Calculated properties

We ran rev-vdW-DF2//r2SCAN+rVV10 on the reaction [C2H5O]* + Hf(NMe2)4 → NMe2* + [C2H5O]Hf(NMe2)3 (Hf(NMe2)4 = tetrakis(dimethylamido)hafnium) at a full inhibitor layer of ethanol (bound by EtOH → C2H5O* + ½ H2; 5.7 per nm²), less one molecule per cell, on bare Ru(0001) (1.57 nm² cell) (remark: not checked against measurements; the separated products may be too high) and found that its reaction energy to the fully separated products, referenced to the separated reactants is 0.10 eV. When the reaction SiI* → I* + Si* on Mo(110) is calculated with RPBE//rev-vdW-DF2 (remark: not checked against measurements), the reaction energy for separately adsorbed reactants and products is -0.91 eV.